DFT results

With r2SCAN+D3(BJ), we obtain for Ba substituting for La in CsRbLa2O4 [P-6m2] (1 in 8) a net spin moment of the cell of 1 μB and a largest spin moment on one atom of 0.159 μB. With r2SCAN, we obtain for moganite (silicon(IV) oxide) [C2/c, monoclinic] (remark: doubtful: it includes the strain energy of another functional's geometry) a formation energy of -3.05 eV per atom. Experiment gives SiO2 (amorphous, glass) a formation enthalpy of -903.49 kJ/mol, or -3.1213 eV/atom. With MS1, we obtain for a Sn dopant on a vanadium site in Ti-V-Mo compound TiVMo6 [P4/mmm, tetragonal] (1 out of 4) (remark: doubtful: it includes the strain energy of another functional's geometry) a substitution energy of 1.32 eV. With optB88-vdW, we obtain for C substituting for S in TiS [P63/mmc] (1 in 18) a density of states within about 0.4 eV of the Fermi level of 0.690 states/eV per atom. Calculations on Ni5Ru3 [Amm2] with r2SCAN+rVV10 (remark: doubtful: it includes the strain energy of another functional's geometry) yield a formation energy of 0.16 eV per atom. With PBEsol, we obtain for the (110) surface of La5AgZn4 [P4/mmm] (10.5 Å film) (remark: doubtful: the cells may differ in a second way, such as a distortion that only some of them made, so their differences needn't come from the stated change) a work function of 2.89 eV. Calculations on As2CoMg2O8 [P-1, triclinic] with PBEsol+SOC yield a magnetic moment of 0.23 μB per atom. With r2SCAN-L, we obtain for BaBrI [P-62m] a volume of 37.2 Å³ per atom. With PBEsol, we obtain for the (11-20) surface of SrScPt2Ga2 [P-3m1] (8.8 Å film) a work function of 3.68 eV. With HSE06, we obtain for a neutral missing Ga atom (site 5 of 6) in As5Ga6InSb2 [Imm2, orthorhombic] (28-atom supercell) a theoretical gap between filled and empty levels of 0.000 eV. With r2SCAN, we obtain for the (010) face of vanadium gallium oxide (VGaO3) [Cmcm, orthorhombic] (18.1 Å thick layer) (remark: not the ground state; doubtful: the cells may be in different spin or electronic states, so their differences needn't come from the stated change) a surface energy of 1.05 J/m². Calculations on PtAg [R-3m] with PBEsol yield a formation energy of -0.01 eV per atom.